compound, symmetry, functional, result
SnTi2Se6, "P-3m1, No. 164", HSE06+D3(BJ), elastic stiffness constant C33 55.94 GPa; elastic stiffness constant C44 17.67 GPa; Poisson's ratio ν_H in the Hill approximation 0.224
BaBi2O6, P-31m, DFT-r2SCAN, elastic stiffness constant C33 81.00 GPa; elastic stiffness constant C44 30.33 GPa; Poisson's ratio ν_H in the Hill approximation 0.318; polycrystalline longitudinal elastic wave velocity v_l 4.172 km s⁻¹; S-wave velocity of the polycrystalline material 2.157 km s⁻¹; Θ_D (elastic) 276.7 K
Mg2RhIn3, R-3m, DFT-PBEsol, elastic stiffness constant C33 162.7 GPa; elastic stiffness constant C44 40.79 GPa; ω_max(Γ) of the simulation cell 255.9 cm^-1; Poisson's ratio ν_H in the Hill approximation 0.344; polycrystalline longitudinal elastic wave velocity v_l 4.085 km s⁻¹; S-wave velocity of the polycrystalline material 1.992 km s⁻¹
Ni2BaSi2N, "I4/mmm, No. 139", vdW-DF3-opt2, elastic stiffness constant C33 234.8 GPa; elastic stiffness constant C44 56.64 GPa; Poisson's ratio ν_H in the Hill approximation 0.313; polycrystalline longitudinal elastic wave velocity v_l 5.777 km s⁻¹; S-wave velocity of the polycrystalline material 3.016 km s⁻¹; Θ_D (elastic) 402.5 K
Ti3Cr2, R-3m, DFT-HSE06, elastic stiffness constant C33 328.2 GPa; elastic stiffness constant C44 78.65 GPa; Poisson's ratio ν_H in the Hill approximation 0.294; polycrystalline longitudinal elastic wave velocity v_l 6.975 km s⁻¹; S-wave velocity of the polycrystalline material 3.770 km s⁻¹; Θ_D (elastic) 514.6 K
MoTaN2, "P-6, No. 174", DFT-PBEsol, elastic stiffness constant C33 658.3 GPa; elastic stiffness constant C44 135.0 GPa; Poisson's ratio ν_H in the Hill approximation 0.327; polycrystalline longitudinal elastic wave velocity v_l 6.517 km s⁻¹; S-wave velocity of the polycrystalline material 3.303 km s⁻¹; Θ_D (elastic) 496.4 K
Al3P2N, I-4m2, DFT (LDA), elastic stiffness constant C33 138.9 GPa; elastic stiffness constant C44 71.85 GPa; Poisson's ratio ν_H in the Hill approximation 0.273; Vickers hardness H_V from an empirical formula 8.935 GPa; polycrystalline longitudinal elastic wave velocity v_l 8.380 km s⁻¹; S-wave velocity of the polycrystalline material 4.680 km s⁻¹
VSiSb, "P4/nmm, No. 129", DFT-PBEsol, elastic stiffness constant C33 262.1 GPa; elastic stiffness constant C44 124.6 GPa; ħω_p (directional average) 1.970 eV; in-plane Drude plasma frequency 1.980 eV; free-carrier plasma energy in the c direction 1.949 eV; ρ_0λ averaged over transport directions 44.21 10⁻¹⁶ Ω m²
NbSn2Te2, "I4/mmm, No. 139", r2SCAN+D3(BJ), elastic stiffness constant C33 59.65 GPa; elastic stiffness constant C44 15.21 GPa; Poisson's ratio ν_H in the Hill approximation 0.254
Ga3Pd2Ca, "P6/mmm, No. 191", DFT-HSE06, elastic stiffness constant C33 194.3 GPa; elastic stiffness constant C44 46.63 GPa; Poisson's ratio ν_H in the Hill approximation 0.296; polycrystalline longitudinal elastic wave velocity v_l 4.687 km s⁻¹; S-wave velocity of the polycrystalline material 2.523 km s⁻¹; Θ_D (elastic) 320.4 K
ScZrTi2P2, I4mm, DFT-PBEsol, elastic stiffness constant C33 298.9 GPa; elastic stiffness constant C44 96.31 GPa; ħω_p (directional average) 3.653 eV; in-plane Drude plasma frequency 4.087 eV; free-carrier plasma energy in the c direction 2.572 eV; ρ_0λ averaged over transport directions 13.51 10⁻¹⁶ Ω m²
LaRhPoO6, P312, DFT-PBEsol, elastic stiffness constant C33 143.5 GPa; elastic stiffness constant C44 56.07 GPa; Poisson's ratio ν_H in the Hill approximation 0.333; polycrystalline longitudinal elastic wave velocity v_l 5.306 km s⁻¹; S-wave velocity of the polycrystalline material 2.656 km s⁻¹; Θ_D (elastic) 365.1 K
InTa4C2P, "P-6m2, No. 187", DFT-HSE06, elastic stiffness constant C33 343.8 GPa; elastic stiffness constant C44 153.6 GPa; Poisson's ratio ν_H in the Hill approximation 0.251; polycrystalline longitudinal elastic wave velocity v_l 5.465 km s⁻¹; S-wave velocity of the polycrystalline material 3.152 km s⁻¹; Θ_D (elastic) 427.7 K
Ti2NbSiC4, "P3m1, No. 156", DFT-PBEsol, elastic stiffness constant C33 314.2 GPa; elastic stiffness constant C44 44.85 GPa; Poisson's ratio ν_H in the Hill approximation 0.343; polycrystalline longitudinal elastic wave velocity v_l 7.845 km s⁻¹; S-wave velocity of the polycrystalline material 3.831 km s⁻¹; Θ_D (elastic) 553.1 K
Ru2ZrSi2, "I4/mmm, No. 139", DFT-PBEsol, elastic stiffness constant C33 314.4 GPa; elastic stiffness constant C44 73.58 GPa; ħω_p (directional average) 4.963 eV; in-plane Drude plasma frequency 4.428 eV; free-carrier plasma energy in the c direction 5.887 eV; ρ_0λ averaged over transport directions 13.07 10⁻¹⁶ Ω m²
RuCu4, R-3m, DFT-PBEsol, elastic stiffness constant C33 324.3 GPa; elastic stiffness constant C44 67.02 GPa; Poisson's ratio ν_H in the Hill approximation 0.343; polycrystalline longitudinal elastic wave velocity v_l 5.392 km s⁻¹; S-wave velocity of the polycrystalline material 2.638 km s⁻¹; Θ_D (elastic) 386.3 K
PdAu2Sn4, R-3m, DFT-HSE06, elastic stiffness constant C33 121.8 GPa; elastic stiffness constant C44 14.56 GPa; Poisson's ratio ν_H in the Hill approximation 0.401; polycrystalline longitudinal elastic wave velocity v_l 3.241 km s⁻¹; S-wave velocity of the polycrystalline material 1.316 km s⁻¹; Θ_D (elastic) 156.1 K
Ti2GaB6, R-3m, DFT-PBEsol, elastic stiffness constant C33 387.8 GPa; elastic stiffness constant C44 151.8 GPa; Poisson's ratio ν_H in the Hill approximation 0.199; polycrystalline longitudinal elastic wave velocity v_l 9.648 km s⁻¹; S-wave velocity of the polycrystalline material 5.916 km s⁻¹; Θ_D (elastic) 949.1 K
ordered Rb0.5Na0.5BeP, "P4mm, No. 99", DFT-PBEsol, elastic stiffness constant C33 23.83 GPa; elastic stiffness constant C44 8.84 GPa; Poisson's ratio ν_H in the Hill approximation 0.231; polycrystalline longitudinal elastic wave velocity v_l 4.406 km s⁻¹; S-wave velocity of the polycrystalline material 2.605 km s⁻¹; Θ_D (elastic) 319.6 K
Cu2Be, "I4/mmm, No. 139", DFT-HSE06, elastic stiffness constant C33 180.4 GPa; elastic stiffness constant C44 108.5 GPa; Poisson's ratio ν_H in the Hill approximation 0.290; polycrystalline longitudinal elastic wave velocity v_l 5.620 km s⁻¹; S-wave velocity of the polycrystalline material 3.057 km s⁻¹; Θ_D (elastic) 464.4 K
Ir6WZr, "P4/mmm, No. 123", DFT-PBEsol, elastic stiffness constant C33 566.6 GPa; elastic stiffness constant C44 266.2 GPa; Poisson's ratio ν_H in the Hill approximation 0.236; polycrystalline longitudinal elastic wave velocity v_l 5.576 km s⁻¹; S-wave velocity of the polycrystalline material 3.278 km s⁻¹; Θ_D (elastic) 441.0 K
ZnCr2B, "P6_3/mmc, No. 194", DFT-PBEsol, elastic stiffness constant C33 272.1 GPa; elastic stiffness constant C44 119.5 GPa; Poisson's ratio ν_H in the Hill approximation 0.250; polycrystalline longitudinal elastic wave velocity v_l 6.792 km s⁻¹; S-wave velocity of the polycrystalline material 3.922 km s⁻¹; Θ_D (elastic) 580.9 K
NaLaScNbO6, R3, DFT-PBEsol, elastic stiffness constant C33 122.0 GPa; elastic stiffness constant C44 40.05 GPa; ω_max(Γ) of the simulation cell 703.1 cm^-1; Poisson's ratio ν_H in the Hill approximation 0.297; polycrystalline longitudinal elastic wave velocity v_l 5.678 km s⁻¹; S-wave velocity of the polycrystalline material 3.051 km s⁻¹
Nb2ZrCN2, "I4/mmm, No. 139", DFT-PBEsol, elastic stiffness constant C33 684.0 GPa; elastic stiffness constant C44 116.5 GPa; ħω_p (directional average) 7.368 eV; in-plane Drude plasma frequency 8.360 eV; free-carrier plasma energy in the c direction 4.805 eV; ρ_0λ averaged over transport directions 7.320 10⁻¹⁶ Ω m²
ordered ZnS0.25Se0.5Te0.25, "I-4, No. 82", DFT-PBEsol, elastic stiffness constant C33 86.91 GPa; elastic stiffness constant C44 38.85 GPa; Poisson's ratio ν_H in the Hill approximation 0.305; polycrystalline longitudinal elastic wave velocity v_l 4.389 km s⁻¹; S-wave velocity of the polycrystalline material 2.326 km s⁻¹; Θ_D (elastic) 273.0 K
AlCuMg2Se4, "I-42m, No. 121", AM05, elastic stiffness constant C33 76.90 GPa; elastic stiffness constant C44 26.22 GPa; Poisson's ratio ν_H in the Hill approximation 0.338; polycrystalline longitudinal elastic wave velocity v_l 4.583 km s⁻¹; S-wave velocity of the polycrystalline material 2.267 km s⁻¹; Θ_D (elastic) 263.2 K
NiSrSO6, "P312, No. 149", HISS+SOC, elastic stiffness constant C33 201.4 GPa; elastic stiffness constant C44 55.32 GPa; Poisson's ratio ν_H in the Hill approximation 0.279; polycrystalline longitudinal elastic wave velocity v_l 7.412 km s⁻¹; S-wave velocity of the polycrystalline material 4.104 km s⁻¹; Θ_D (elastic) 610.1 K
Ca2IrInN, P4/mmm, DFT-HSE06, elastic stiffness constant C33 359.5 GPa; elastic stiffness constant C44 49.87 GPa; Poisson's ratio ν_H in the Hill approximation 0.312; polycrystalline longitudinal elastic wave velocity v_l 4.323 km s⁻¹; S-wave velocity of the polycrystalline material 2.260 km s⁻¹; Θ_D (elastic) 277.0 K
ZnBa2, "I4/mcm, No. 140", DFT-HSE06, elastic stiffness constant C33 28.60 GPa; elastic stiffness constant C44 1.55 GPa; Poisson's ratio ν_H in the Hill approximation 0.341; polycrystalline longitudinal elastic wave velocity v_l 2.179 km s⁻¹; S-wave velocity of the polycrystalline material 1.071 km s⁻¹; Θ_D (elastic) 100.4 K
Ga2PdCaGe, "I4mm, No. 107", HSE03, elastic stiffness constant C33 152.3 GPa; elastic stiffness constant C44 36.41 GPa; Poisson's ratio ν_H in the Hill approximation 0.299; polycrystalline longitudinal elastic wave velocity v_l 4.545 km s⁻¹; S-wave velocity of the polycrystalline material 2.431 km s⁻¹; Θ_D (elastic) 301.7 K
NiFeHfSi2, "I-4m2, No. 119", DFT-PBEsol, elastic stiffness constant C33 338.1 GPa; elastic stiffness constant C44 112.2 GPa; Poisson's ratio ν_H in the Hill approximation 0.275; polycrystalline longitudinal elastic wave velocity v_l 6.205 km s⁻¹; S-wave velocity of the polycrystalline material 3.457 km s⁻¹; Θ_D (elastic) 485.5 K
GaAu2Y3, "P4/mmm, No. 123", DFT-HSE06, elastic stiffness constant C33 125.8 GPa; elastic stiffness constant C44 45.85 GPa; Poisson's ratio ν_H in the Hill approximation 0.288; polycrystalline longitudinal elastic wave velocity v_l 3.886 km s⁻¹; S-wave velocity of the polycrystalline material 2.119 km s⁻¹; Θ_D (elastic) 246.9 K